First-principles data

At the transition-state theory on optB88-vdW//r2SCAN+rVV10 (no better than guessing on published processes) level, the initial uptake of triethylaluminium after the inhibitor (dimethylamino)trimethylsilane (100 Pa; a layer with a one-molecule gap in each cell wherever it stays) on bare W(110) vs. amorphous Si3N4 (4.3 nm⁻² NH2, 4.3 nm⁻² NH) (partial pressure of the precursor: 10 Pa) (remark: r2SCAN+rVV10 missed its lab check on sticking probabilities; first steps on ideal surfaces, not a film's selectivity; one patch of a glass that a learned potential made; the limits are for a further step that takes 1 s or no time; the slab has a lower form; this approach missed its lab check on selectivity; uptake on W(110) may be too high) shows a lower bound on log10 of the ratio of uptake rates, W(110) to Si3N4, at 350 °C of -1.0 and a maximum log10 ratio of uptake rates, W(110) over Si3N4, at 350 °C (upper bound) of 0.6.